When a Cl atom (bonded to Ta; Cl-Ta 2.33 Å) of intact adsorbed TaCl5 on clean (001)-oriented monoclinic HfO2 surface (at a coverage of 0.95/nm²) is calculated with PBEsol ΔSCF on r2SCAN+rVV10 geometries (remark: not checked against measurements; the surface is metastable, as it has a lower form; at best metastable, as a reacted form is lower), the Cl 2p3/2 BE shift from the 5-atom average of Cl bonded to Ta in gas-phase TaCl5 is -1.12 eV.

When a Cl atom (bonded to 4 Cu of the surface) of reacted SiCl4 (split into Cl3Si (on Cu) and Cl (on Cu)) on pristine copper (100) substrate (at a coverage of 0.99/nm²) is calculated with PBEsol ΔSCF on r2SCAN+rVV10 geometries (remark: not checked against measurements; other products may be lower), the Cl 2p3/2 binding energy shift relative to Cl bonded to Si in gas-phase SiCl4 (work function of the adsorbate-free surface added) is -3.28 eV.

We ran PBEsol ΔSCF on r2SCAN+rVV10 geometries on a Cl atom (bonded to Ir of the surface) of reacted MoCl5 (split into Cl4Mo (on Ir and O) and Cl (on Ir)) on Ir(111) surface with a 1/4 ML (2×2) oxygen overlayer in fcc hollow sites (at a coverage of 0.98/nm²) (remark: not checked against measurements; other products may be lower) and found that its Cl 2p3/2 binding energy shift relative to Cl bonded to H in gas-phase HCl (work function of the adsorbate-free surface added) is -4.66 eV.

We ran PBEsol ΔSCF on r2SCAN+rVV10 geometries on a Cl atom (bonded to Zr of the surface) of reacted MoO2Cl2 (split into ClMoO2 (on O and Zr) and Cl (on Zr)) on clean (001)-oriented monoclinic ZrO2 surface (at a coverage of 0.93/nm²) (remark: not checked against measurements; the surface is metastable, as it has a lower form; other products may be lower) and found that its Cl 2p3/2 core-electron binding energy shift (ΔCEBE) relative to Cl bound to Mo in an isolated MoO2Cl2 molecule is -3.27 eV.

When a Cl atom (bonded to Ti, and to Ti of the surface; accepting an H bond from O; one of 2 alike) of intact adsorbed TiCl4 on hydroxylated (001) surface of anatase TiO2 with 4.7 terminal OH groups per nm² (at a coverage of 0.78/nm²) is calculated with PBEsol ΔSCF on r2SCAN+rVV10 geometries (remark: not checked against measurements; the real surface's full reconstruction is left out; a bond of the surface opens), the Cl 2p3/2 core-electron binding energy shift (ΔCEBE) relative to Cl bound to Ti in an isolated TiCl4 molecule is -1.45 eV.